transition-state theory on RPBE//r2SCAN+rVV10 run on H-Ge(110) surface with each top Ge atom singly terminated, etch step (*Ge)(*GeH)2GeI + HI(g) → (*GeH)2GeI2 + *GeH (HI breaking the Ge-Ge back bond), 1.36 nm² surface cell (remark: r2SCAN+rVV10 missed its lab check on barriers; other bonds change too) finished: log10 of the rate of crossing the barrier in s⁻¹ (from the gas at 1 Torr, per free site, 25 °C) = -31.1, log10 of the rate of crossing the barrier in s⁻¹ (from the gas at 1 Torr, per free site, 250 °C) = -16.3, log10 of the rate of crossing the barrier in s⁻¹ (from the gas at 1 Torr, per free site, 600 °C) = -8.3
PBEsol on HSE06 geometries run on beta-Ga2O3 [C2/m], C on O's site next to Cl on O's site, charge 0, spin 1/2, on the O site with 3 Ga at a mean 1.91 Å and the O site with 4 Ga at a mean 2.01 Å, about Cs symmetry, nucleus: C with 4 Ga at 1.91 to 2.19 Å, part of the defect and with the most spin (remark: this charge is never the stable one) finished: isotropic ¹³C hyperfine coupling a = 47.7 MHz, axial ¹³C hyperfine coupling b (A∥ = a + 2b) = 53.0 MHz, net spin on the atom (in its Voronoi cell) = 0.603 electrons
r2SCAN+rVV10 run on bare Mo(110), band of the symmetric Mo-Cl stretch of Cl bonded to three Mo (mixed with the symmetric W-Cl stretch of Cl bonded to Mo and W; one mode per cell) at the reacting site before the step WCl4* → WCl3* + Cl* (earlier: WCl5 dissociates at its bond to Cl), 1.1 nm² cell (remark: such values missed their lab check in r2SCAN+rVV10) finished: harmonic wavenumber = 301 cm-1
hybrid DFT (HSE06) run on α-quartz SiO2 [P3_221, no. 154], Si-site Hg (Hg_Si), charge -1, spin 1/2, about C2 symmetry, nucleus: Hg with 4 O at 1.98 to 2.20 Å, part of the defect and with the most spin (remark: the isotropic part lacks core polarization) finished: isotropic ¹⁹⁹Hg hyperfine coupling a = 68.5 MHz, axial ¹⁹⁹Hg hyperfine coupling b (A∥ = a + 2b) = 105 MHz
DFT (r2SCAN) run on α-GaN, vacancy–B complex (Va_Ga–B_Ga), charge -1, C1 symmetry, local vibrational mode: the 5th highest of 6 found about its light atoms, in a phonon gap (remark: its lab check passed, but had no case like this) finished: isotope shift of the harmonic wavenumber (¹⁰B in place of ¹¹B at the defect's B) = 4.6 cm-1
r2SCAN+rVV10 run on supported Nb_4 on the bare CoSi2(111) surface terminated by the Si-Co-Si trilayer, most stable 3D or vertical isomer finished: shortest Nb-Nb distance within the cluster = 2.59 Å, shortest distance to a surface Si atom = 2.52 Å, net Bader charge on the cluster = 2.45 e, net Hirshfeld spin moment on the cluster = 0.0 μB, adhesion energy against the free cluster frozen in this shape (positive if bound) = 15.60 eV
DFT (r2SCAN) run on cobalt impurity at the CSL Σ9 (114)[1-10] symmetric tilt boundary in fcc iridium, substitutional at the most open Ir site, one solute per 1.25 nm² (remark: this method missed its lab check) finished: segregation energy from a substitutional site in bulk Ir (negative if bound) = -0.06 eV
r2SCAN+rVV10 run on single adatom of W on Al(111) with one quarter of its top-layer sites taken by Pd (remark: the adatom is metastable, as it's lower once it enters or rearranges the surface; the adatom is partly embedded, or the surface buckles under it; functionals disagree on its spin; the added element's arrangement is assumed) finished: distance to the nearest Pd atom (at its lowest site) = 2.49 Å, height above the clean surface's outermost atom (at its lowest site) = 1.01 Å, magnitude of its Hirshfeld spin moment (at its lowest site) = 1.26 μB
DFT (r2SCAN) run on SrF2 [Fm-3m, no. 225], cubic fluorite, shear plane (001), shear direction [110], all other σij = 0 finished: strain normal to the plane (at 1.4% shear strain) = 0.0 %, strain normal to the plane (at 3.5% shear strain) = 0.0 %, strain normal to the plane (at 7% shear strain) = 0.1 %, strain normal to the plane (at 10.5% shear strain) = 0.2 %, strain normal to the plane (at 14% shear strain) = 0.3 %, strain normal to the plane (at 17.5% shear strain) = 0.6 %
r2SCAN+rVV10//rev-vdW-DF2 run on CH2CHNH2(ads) → CHCHNH2(ads) + H(ads) on Al-terminated Ni2Al3(10-11) (remark: the same calculation in rev-vdW-DF2 missed its lab check; a much lower path may exist) finished: activation barrier from the adsorbed reactant = 1.69 eV, energy of the transition state relative to the gas-phase reactant = -0.79 eV
ωB97M-V/C-PCM//B3LYP-D4 run on oxidation of the germanium model compound GeH2(GeH3)–GeH3 at its Ge–Ge bond with AcOOH in water, one-step oxidation pathway at c_etchant = 1 M, model with 3 additional explicit H₂O (remark: this method missed its lab check; the change with temperature is unreliable; probably too high, as this functional overestimates saddles with a long O-O bond; ωB97M-V's barriers for Ge and SiGe are far above those from measured etch rates) finished: log10 of the Eyring rate per bond in s⁻¹ (80 °C, 1 mol/L of etchant) = -12.3
rev-vdW-DF2 run on hydroxylated hexagonal La2O3(0001) at a coverage of 10.0 OH per nm², band of the O-H stretch of weakly hydrogen-bonded OH bonded to three La (the lower in wavenumber of 2 such; one mode per cell) at the reacting site before the step O-H* + MoO2Cl2 → O-MoO2Cl* + HCl, cell area 1.2 nm² (remark: not checked against measurements; one of several forms of this termination) finished: infrared intensity (per cell, field normal to the surface) = 6.0 km/mol
G0W0@ωB97X-D3(BJ)//ωB97X-D3(BJ) run on gaseous CuCl(N2), name: chloro(dinitrogen)copper (remark: not checked against measurements) finished: binding energy of occupied level 1 (counted from the highest, with levels of like energy grouped) = 9.9 eV, binding energy of occupied level 2 (counted from the highest, with levels of like energy grouped) = 10.2 eV, binding energy of occupied level 3 (counted from the highest, with levels of like energy grouped) = 11.2 eV, binding energy of occupied level 4 (counted from the highest, with levels of like energy grouped) = 11.7 eV, binding energy of occupied level 5 (counted from the highest, with levels of like energy grouped) = 12.0 eV, binding energy of occupied level 6 (counted from the highest, with levels of like energy grouped) = 17.9 eV
DFT (LDA) run on zinc-blende-type Al0.67Sc0.33N alloyed with Ca and Si at cation fractions of 2.08% and 2.08%, respectively, fully relaxed Al30Sc16SiCaN48 supercell, one special quasi-random structure (remark: not checked against measurements) finished: lattice constant a = 4.507 Å
RPBE//rev-vdW-DF2 run on dissociation Si2H6* → SiH3SiH2* + H* on the mixed Ru/Si-terminated RuSi(110) surface (CsCl structure) precovered with 6.2 CO per nm², surface cell area 0.97 nm² (remark: the saddle has no imaginary mode on a rigid slab; it binds differently on the clean surface; the top lies below the separated reactants or products) finished: energy of the transition state less that on the clean surface, both relative to the gas = 1.78 eV
rev-vdW-DF2 run on interstitial B in the subsurface region of the Al-terminated γ-TiAl (110) surface, indices of the four-atom cell, 1.5 B atoms/nm², most stable site 2.15 to 5 Å deep finished: largest displacement of a host atom = 0.18 Å, strain energy of the host lattice = 0.38 eV
PBEsol (partly with r2SCAN force constants) + T-matrix run on α-Al2O3 [R-3c, no. 167], Al-site Re (Re_Al), q = +1, spin state 2S = 3 (remark: not checked against measurements; the defect's scattering is probably a little low; a charged defect's resonance can depend on the cell's size; leaves out scattering by the defect's spin or reorientation) finished: lowest resonant phonon-scattering frequency (sharp or broad, from the scattering phase shifts) = 4.1 THz
HSE06 on r2SCAN geometries run on amorphous In-Zn-O with In:Zn = 1:1, O atom (bonded to 1 In and 3 Zn; 3.98 Å from the defect) at interstitial H (charge +1; as a hydroxyl; nearest metals Zn at 2.5 Å, Zn at 2.5 Å, In at 2.7 Å, In at 3.0 Å and In at 3.0 Å) (remark: such values missed their lab check; a learned potential made the glass) finished: quadrupole coupling C_Q of ¹⁷O = -2.63 MHz
optB88-vdW//rev-vdW-DF2 run on splitting of RhCl(CO)2* into RhCl(CO)* and CO* on the (211) face of rhodium with preadsorbed oxygen at 7.5 × 10¹⁴ cm⁻², surface cell area 1.07 nm² (remark: the same calculation in rev-vdW-DF2 missed its lab check on clean surfaces' barriers; the barrier may be too high, as the path starts above the reactants' lowest state; the layer rearranges into a higher form than its reference, and a lower one may exist) finished: energy of the transition state relative to the gas-phase reactant = -2.18 eV, energy of the transition state less that on the clean surface, both relative to the gas = 2.09 eV
DD-PBE0 on HSE06 geometries run on 4H-SiC [P6_3mc, no. 186], F–B complex (F_i–B_C), 4H polytype, charge -1, spin 1/2, on the quasi-cubic site of C, about Cs symmetry, nucleus: Si with 1 F at 1.88 Å, 3 C at 1.88 to 1.94 Å and 1 B at 2.03 Å, 2.03 Å from the atom with the most spin, mean of 2 alike (remark: this charge is never the stable one) finished: net spin on the atom (in its Voronoi cell) = 0.058 electrons
r2SCAN on r2SCAN+rVV10 geometries run on clean m-HfO2(-111), surface Hf atom (bonded to 6 O, and to O of the adsorbate; 1.3 Å below the adsorbate-free surface's top heavy atom) beside reacted SiMe3(OH) (split into C3H9OSi (on Hf) and H (on O)), surface coverage 0.76 nm⁻² (remark: other products may be lower) finished: Bader charge of Hf (ground state) = 2.65 e, Bader charge of Hf (with the core hole, counting its charge) = 2.80 e
LAK on r2SCAN geometries run on amorphous indium gallium zinc oxide with an atomic ratio of In:Ga:Zn = 2:1:2, O atom (bonded to 1 In and 2 Zn; to 2 In and 2 Zn without the defect; 3.03 Å from the defect) at interstitial H (charge -1; as H on metal; nearest metals Zn at 1.6 Å, In at 1.9 Å, Ga at 3.4 Å, Zn at 3.5 Å and Zn at 3.5 Å) (remark: such values missed their lab check; a learned potential made the glass; usually not the lowest form at this charge; the sign means little, as η is near 1) finished: quadrupole coupling C_Q of ¹⁷O = 3.51 MHz
hybrid DFT (HSE06) run on interstitial Ag near the a-HfO2/a-InGaZn4O7 interface, d = 3.7 Å into a-InGaZn4O7 (interface 2), coordination 4 O for charge +5 and 3 O + 3 Zn for charge +1 (remark: one site in one model; the defect moves or rebonds away from this site; its depth differs with its charge; this method missed its lab check) finished: isotropic Ag-107 hyperfine coupling of the atom with the most spin (charge state +4) = 112.6 MHz
transition-state theory on PBEsol with r2SCAN+rVV10's prefactor run on single Mn adatom at a close-packed step of Ag(100) (remark: the same calculation in r2SCAN+rVV10 missed its lab check on barriers; the prefactor is assumed, and may be tenfold off) finished: rate per path of descending the step by exchange (25 °C) = 1.7e+06 s⁻¹, rate per path of descending the step by exchange (100 °C) = 3.1e+07 s⁻¹, rate per path of descending the step by exchange (250 °C) = 8.7e+08 s⁻¹, rate per path of descending the step by exchange (400 °C) = 5.5e+09 s⁻¹
transition-state theory on r2SCAN+rVV10 with rev-vdW-DF2's prefactor run on F_1 on clean RuAl(110) (remark: this method missed its lab check on barriers; the slab's magnetism may be an artefact; only a scale, as the barrier is under 3 kT) finished: rate per path of hopping in the easiest direction (25 °C) = 3.4e+11 s⁻¹, rate per path of hopping in the easiest direction (100 °C) = 5.1e+11 s⁻¹, rate per path of hopping in the easiest direction (250 °C) = 8.1e+11 s⁻¹, rate per path of hopping in the easiest direction (400 °C) = 1.1e+12 s⁻¹
DFT (PBEsol) run on cubic BAs [F-43m], P migration by the interstitial mechanism, path: the lowest for long-range travel, charge +1 (remark: a rival form or path lies close; not checked against measurements) finished: lowest principal value of the saddle's elastic dipole less the ground state's orientation average (positive if it expands the crystal) = -15.5 eV, middle principal value of the saddle's elastic dipole less the ground state's orientation average (positive if it expands the crystal) = -6.8 eV, highest principal value of the saddle's elastic dipole less the ground state's orientation average (positive if it expands the crystal) = 8.5 eV
RPBE//r2SCAN+rVV10 run on α-AlF3(01-12) at its sixfold site, reaction Al* + 3 F* + 2 SiCl4(g) → Al vacancy + AlFCl2(g) + 2 SiFCl3(g) at a top Al atom (originally bonded to 6 F), 1.92 nm² cell (remark: r2SCAN+rVV10 missed its lab check on which materials etch) finished: overall reaction energy per atom removed = 2.80 eV
HSE06-D3(BJ)//r2SCAN+rVV10 run on fluorine-terminated bixbyite-type In2O3(111) with a F surface density of 3.4 nm⁻², ligand transfer F* + Hacac → acac* + HF, which hands acac to a top In atom (originally bonded to 3 O and 3 F), 1.78 nm² surface cell (remark: r2SCAN+rVV10 missed its lab check on barriers; a barrierless path may exist; no saddle was found; the barrier may be largely the molecule's release from another site; the ligand ends on another atom; the reagent may bind far more strongly at the surface's O) finished: activation barrier (from the adsorbed state) = 0.53 eV
rev-vdW-DF2 run on Ni(CO)4 on nickel-terminated δ-Ni2Si(100) (axes b < a < c) with a pre-existing chlorine coverage of 3.8 atoms per nm², surface cell area 1.05 nm² (remark: the layer rearranges into a higher form than its reference, and a lower one may exist; it may split as it lands) finished: net Bader charge on the adsorbate = -0.26 e, work function change on adsorption = -0.14 eV, highest harmonic wavenumber of the adsorbate = 2064 cm-1
DFT (r2SCAN) run on monoclinic (P21/c) Hf0.5Zr0.5O2 with Al on 6.25% of the cation sites and Cl on 3.12% of the anion sites, stress-free, one quasi-random Hf15Zr15Al2O62Cl2 cell finished: mean static permittivity (at fixed strain) = 18.9, lowest principal static permittivity (at fixed strain) = 16.2, middle principal static permittivity (at fixed strain) = 19.5, highest principal static permittivity (at fixed strain) = 21.1
DFT (PBEsol) run on iron adatom on ruthenium (0001) (remark: the same calculation in r2SCAN+rVV10 missed its lab check on barriers) finished: hopping diffusion barrier in the easiest direction = 0.305 eV
B3LYP-D4/C-PCM run on first transition state in the aqueous cleavage of the Si-Si bond of Si(OH)F-Si on an edge of a ten-atom cage cut from silicon and capped with H, as on a (100) face (a cluster model of silicon) by F⁻ with NH4⁺, 3 further explicit waters, etchant at 1 mol/L, its parts already together, associative path; at this point: Si-F forms finished: Si-Si distance (bond to the leaving group) = 2.351 Å, magnitude of the imaginary frequency = 79 cm-1, Si-F distance (forming bond) = 2.239 Å, angle between the forming bond and the bond to the leaving group = 86 degrees